First-principles data

[r2SCAN] CaCoCrVSe6 in P-1 (remark: the magnetic order is undecided): net spin moment = 0.41 μB/atom
[r2SCAN] Pd2Cu2H in Cmce: net spin moment = 0.00 μB/atom
[r2SCAN] ThFe3Ni2 in P6/mmm: net spin moment = 1.35 μB/atom
[r2SCAN] Cs2Sr(TeO4)(TeO3) in P3m1: net spin moment = 0.00 μB/atom
[r²SCAN+rVV10] SnO (tin monoxide) in P21/c: net spin moment = 0.00 μB/atom
[r2SCAN] CoMnGaCrN4 in Amm2: net spin moment = 0.00 μB/atom
[r2SCAN] Al9P in Pmm2: net spin moment = 0.00 μB/atom
[r2SCAN] BaSc2Sn3 in Pmma: net spin moment = 0.00 μB/atom